Calculations on trigonal K3Ca2SnCl9 (#164) with r²SCAN+rVV10 yield a DOS-weighted average of E − E_VBM over occupied Cl 3p states of -2.44 eV.
With r2SCAN, we obtain for orthorhombic BiCuS3 (#62) a DOS-weighted average of E − E_VBM over occupied S 3p states of -4.35 eV.